{"compound": "tetragonal La₂Ni₃RhP₄", "space_group": "#115", "method": "DFT-r2SCAN", "magnetisation [T]": 0.091, "spin polarisation at Fermi level [%]": 4}
{"compound": "monoclinic La₂Ni₂Ga", "space_group": "#15", "method": "DFT-r2SCAN", "electrons per atom (filled shells, Ga 4s)": 1.2, "band centre from the Fermi level (filled shells, Ga 4s) [eV]": -6.57, "electrons per atom (filled shells, Ga 4p)": 2.3, "band centre from the Fermi level (filled shells, Ga 4p) [eV]": -2.17}
{"compound": "NaCl-type KBr", "method": "r2SCAN+rVV10", "gap slope with pressure [meV/GPa]": 169, "calculated gap slope with log volume [eV]": -2.98, "calculated least direct gap slope with log volume [eV]": -2.98, "hydrostatic bulk modulus [GPa]": 17.6, "experiment": "pressure slope of the gap 180 meV/GPa (NaCl structure, from shift of lowest exciton absorption peak, up to 3 kbar, UV absorption under pressure), bulk modulus 14.8 GPa (NaCl structure, 298 K, adiabatic)"}
{"compound": "rhombohedral BaNi₂In", "space_group": "#166", "method": "DFT-r2SCAN", "elastic constant (C11) [GPa]": 126, "elastic constant (C12) [GPa]": 74.2, "elastic constant (C13) [GPa]": 22.2, "elastic constant (C33) [GPa]": 84.6, "elastic constant (C44) [GPa]": 12.3, "elastic constant (C14) [GPa]": -2.4}
{"compound": "monoclinic FeIr₂", "space_group": "#12", "method": "DFT-r2SCAN", "log moment slope with log volume": 0.91, "hydrostatic bulk modulus [GPa]": 279}
{"compound": "monoclinic Sr₃Cr₂O₈", "space_group": "#5", "method": "r2SCAN+U", "bulk over shear modulus": 2.35, "longitudinal sound speed [km/s]": 5.52, "transverse sound speed [km/s]": 2.87, "mean sound speed [km/s]": 3.22, "Debye temperature [K]": 399, "minimum lattice thermal conductivity [W/(m K)]": 1.1}
{"compound": "rhombohedral Na₄PmTb₃Te₈", "space_group": "#166", "method": "r2SCAN+rVV10 shifted to the HSE06 gap", "refractive index at 589 nm (across c)": 3.12, "refractive index at 589 nm (along c)": 2.78}
{"compound": "monoclinic Sr₂PtSn", "space_group": "#11", "method": "DFT-r2SCAN", "nearest neighbours (Pt–Sn) [Å]": 2.68, "nearest neighbours (Sr–Pt) [Å]": 3.06}